First-principles data

monoclinic (P21/c) HfO2 with Be on 3.12% of the cation sites and compensating vacancies on 1.56% of the O sites, clamped to the polar phase's (111) plane at 0% biaxial strain, in its own lowest orientation, one quasi-random Hf31BeO63 cell | r²SCAN+rVV10 (remark: not checked against measurements; the monoclinic phase is strongly distorted) | mean static k value at fixed strain 23.8 | εzz(0) at fixed strain, z along the film normal, long axis ≈55° and twofold axis ≈55° from z, z within its acute angle 20.2 | mean high-frequency relative permittivity 4.48 | smallest principal static relative permittivity, strain-clamped 15.2 | intermediate principal low-frequency dielectric constant at constant strain, ionic plus electronic 22.1 | maximum principal value of the clamped static dielectric tensor (constant strain) 34.3